compound & symmetry & system & functional & remark & result \\
\hline
hexagonal CsIrS2 & P6_3/mmc & - & BEEF-vdW & - & m_h* (harmonic average over directions) 0.921 m_e; Voigt–Reuss–Hill shear modulus 38.67 GPa; Young's modulus (Voigt–Reuss–Hill average) 96.97 GPa; elastic stiffness coefficient c11 142.7 GPa; elastic stiffness coefficient c12 47.28 GPa \\
monoclinic Se4Sn2Te2Ti & C2/m & biaxially strained by -3% in the (001) plane, cell otherwise fixed & PBEsol+DMFT & - & largest screened d-shell local moment in the paramagnetic phase 0.100 Bohr magnetons; highest instantaneous on-site magnetic moment of the d electrons 1.466 Bohr magnetons; effective mass enhancement 1.048 \\
monoclinic Bi2Cu2SbSn & Cm & - & AM05 & doubtful: it includes the strain energy of another functional's geometry & formation energy per atom 0.08 eV per atom \\
h-boron nitride & P6_3/mmc & -3% (0001) biaxial strain & DFT-LDA & doubtful & m_h* (harmonic average over directions) 0.867 m_e \\
MoCoGe & Pnma & - & PET-OMat-S (machine-learned potential) & without LO-TO splitting & maximum zone-center phonon frequency (no LO-TO splitting) 313 1/cm \\
hexagonal Al6Ga2Mn & P-62m & - & HSE & without LO-TO splitting & maximum zone-center phonon frequency (no LO-TO splitting) 338 1/cm \\
MgCdSc3Ag & I4/mmm & +2% biaxial strain in the (110) plane, other dimensions held & GGA-PBEsol & - & density of states N(E) averaged over approximately E_F ± 0.4 eV 1.050 states/eV per atom; energy difference ΔE with respect to the unstrained lattice 7.759 meV atom⁻¹; average of the two in-plane principal stresses (tension taken as positive) 2.816 GPa \\
La6GdSe8 & Fm-3m & -2.4% biaxial strain in the (001) plane & r²SCAN & - & magnetic moment 0.48 Bohr magnetons per atom \\
orthorhombic C5H5BrClN & Pca2_1 & pressurized to 0.5 GPa & r²SCAN & doubtful & m_h* (harmonic average over directions) 3.983 m_e \\
orthorhombic La2MgO4 & Cmce & - & SevenNet-0+D3(BJ) (machine-learned potential) & - & atomic volume 13.7 Å3/atom \\
tetragonal AsBaCdF & P4/nmm & - & GGA-PBEsol & - & lowest zone-centre optic mode frequency (negative when imaginary) 58.74 1/cm \\
tetragonal Ni3RuY4 & P4/mmm & - & WC & - & density of states N(E) averaged over approximately E_F ± 0.4 eV 0.590 states/eV per atom \\